Computed values

When I41/amd ScVO4(100) on P63/mmc MoTe2(0001) is calculated with r2SCAN+rVV10, the ideal work of separation (W_sep) is 0.349 J/m^2, the minimum interfacial distance is 3.13 Å and the dipole potential step across the interface is 0.178 eV.
When P63/mmc NiSb(0001) on Fm-3m CaF2(111) is calculated with r2SCAN+rVV10 (remark: this method failed a lab check: work of separation), the ideal work of separation (W_sep) is 1.01 J/m^2.
When FeGa4 (Im-3m) is calculated with DFT (r2SCAN), the net magnetic moment μ is 0.4 μ_B/atom.
We ran r2SCAN+rVV10 on I-42m Ag2ZnSnS4(103) on I-42d CuGaSe2(103) and found that its ideal work of separation (W_sep) is 1.31 J/m^2, its minimum interfacial distance is 2.25 Å and its dipole potential step across the interface is -0.0621 eV.
We ran r2SCAN+rVV10 on P6/mmm TiB2(10-11) on C2/c Ba2ZnO3(001) and found that its minimum interfacial distance is 1.46 Å and its dipole potential step across the interface is 2.48 eV.
When a film of P-3m1 CaCd2Sb2(0001) on P-3m1 CaO2H2(0001) is calculated with r2SCAN+rVV10 with HSE06 band edges, the valence band step from CaO2H2 to CaCd2Sb2 is 3.38 eV and the conduction band step from CaO2H2 to CaCd2Sb2 is -2.18 eV.
We ran r2SCAN+rVV10 with HSE06 band edges on a film of I4/mmm Sr4As2O(110) on P63/mmc Mg3BN3(10-10) and found that its valence band step from Mg3BN3 to Sr4As2O is 1.55 eV and its conduction band step from Mg3BN3 to Sr4As2O is 0.725 eV.
When orthorhombic calcium bismuth tantalate is calculated with DFT (r2SCAN), the E_f is -2.6 eV atom⁻¹.
We ran HSE06 + SOC on the junction between In0.25Al0.125Ga0.625As and InP0.75As0.25, (001) orientation, at the in-plane lattice constant of InP and found that its conduction band step from In0.25Al0.125Ga0.625As to InP0.75As0.25 is -0.0145 eV, its valence band step from InP0.75As0.25 to In0.25Al0.125Ga0.625As is 0.303 eV, its computed bandgap of In0.25Al0.125Ga0.625As is 0.805 eV and its computed bandgap of InP0.75As0.25 is 1.09 eV.
We ran r2SCAN+rVV10 on F-43m ZnSe(110) on C2/m Ga2O3(100) and found that its ideal work of separation (W_sep) is 0.347 J/m^2, its minimum interfacial distance is 2.11 Å and its dipole potential step across the interface is 0.220 eV.
When In(101) on V2C(111) (ζ-Fe2N structure) is calculated with r2SCAN+rVV10, the separation work is 2.38 J/m^2, the work of adhesion Wad (at most 2γ_metal) is 1.03 J/m^2, the equilibrium contact angle is 0 deg and the interfacial separation is 1.69 Å.
We ran HSE06 + SOC on the junction between Cd0.8125Zn0.1875Se and InP, (110) orientation, at the in-plane lattice constant of InP (remark: this method failed a lab check: barrier for electrons) and found that its conduction band step from Cd0.8125Zn0.1875Se to InP is 0.212 eV.
We ran r2SCAN+rVV10 on P-6m2 MoP(0001) on P21/m PbTi3O7(001) and found that its minimum interfacial distance is 1.96 Å and its dipole potential step across the interface is -0.289 eV.
When the junction between InP and MgSe, (110) orientation, at the in-plane lattice constant of In0.3125Ga0.6875As is calculated with HSE06 + SOC, the valence band step from MgSe to InP is 1.41 eV, the computed bandgap of InP is 1.43 eV and the computed bandgap of MgSe is 3.50 eV.
When a (210)-oriented Ca3Hg2 surface (P4/mbm, tetragonal) is calculated with DFT (r2SCAN), the specific surface energy is 0.7 J/m^2.
When SrYF5 (C2/c, monoclinic) is calculated with evGW0, the computed band gap Eg is 12.1 eV.
We ran r2SCAN+rVV10 on Fm-3m Pt(111) on Pm-3m PrB6(111) and found that its ideal work of separation (W_sep) is 3.56 J/m^2, its minimum interfacial distance is 2.15 Å and its contact potential difference (CPD) is 1.77 eV.
We ran r2SCAN+rVV10 with HSE06 band edges on R-3m KNdTe2(10-14) on F-43m DyNiSb(110) (remark: 4f levels left out) and found that its valence band step from DyNiSb to KNdTe2 is -1.26 eV and its conduction band step from DyNiSb to KNdTe2 is -0.107 eV.
We ran r2SCAN+rVV10 on Im-3 CoSb3(110) on Fd-3m Si(110) and found that its ideal work of separation (W_sep) is 1.89 J/m^2, its minimum interfacial distance is 2.14 Å and its dipole potential step across the interface is -0.531 eV.
When R-3m PdCoO2(0001) on Pnna SnWO4(100), coincidence cell 2 is calculated with r2SCAN+rVV10, the minimum interfacial distance is 2.01 Å and the dipole potential step across the interface is -0.532 eV.
We ran r2SCAN+rVV10 with HSE06 band edges on a Pbcn W2C(010)/P-31m CaSb2O6(11-20) Schottky contact, coincidence cell 2 (remark: this method failed a lab check: a barrier's change between two metals on one substrate) and found that its Schottky barrier Φn is 0.389 eV and its Schottky barrier Φp is 4.42 eV.
When a film of P-4m2 CdZnTe2(100) [zincblende (110)] on F-43m InSb(110) is calculated with r2SCAN+rVV10 with HSE06 band edges, the valence band step from InSb to CdZnTe2 is -0.681 eV and the conduction band step from InSb to CdZnTe2 is 0.759 eV.
We ran DFT (r2SCAN) on W on InGaP2(001) and found that its interfacial energy γ is 1.39 J/m^2.
When Im-3m Na(110) on I41/amd MoB(001), coincidence cell 2 is calculated with r2SCAN+rVV10, the ideal work of separation (W_sep) is 1.24 J/m^2, the minimum interfacial distance is 2.53 Å and the contact potential difference (CPD) is -1.75 eV.